First-principles data

Mo2C (Pbcn), interstitial O, under 1 bar of O2, if no compound forms by RPBE on rescaled r2SCAN geometries (remark: not checked against measurements; the lowest interstitial has a host atom off its site, which may take a high barrier to reach; in the undisturbed crystal it would dissolve less, bind to vacancies more strongly and perhaps move faster) → log10 of the oxygen solubility (atoms per host atom) at 100 °C -7.6, log10 of the oxygen solubility (atoms per host atom) at 400 °C -6.5, log10 of the oxygen solubility (atoms per host atom) at 800 °C -5.8
RuTi (Pm-3m, cubic), oxygen in an interstitial position, under 1 bar each of H2O and H2, if no compound forms by r2SCAN+rVV10 on rescaled r2SCAN geometries (remark: not checked against measurements) → log10 of the oxygen solubility (atoms per host atom) at 100 °C -10.7, log10 of the oxygen solubility (atoms per host atom) at 400 °C -6.7, log10 of the oxygen solubility (atoms per host atom) at 800 °C -4.7